Calculated properties

Ca1 F6 Pd1 (space group R-3) by DFT-r2SCAN → electron effective mass 7.20 electron masses